Calculated properties

According to DFT-r2SCAN, NbNi$_{4}$P$_{16}$ (space group C2/c, monoclinic) has a field gradient Vzz (Nb) of -2.31 ×10²¹ V/m², a field gradient's asymmetry (Nb) of 0.71, a quadrupole coupling size (Nb) of 17.9 MHz and a highest NQR line (Nb) of 2.86 MHz.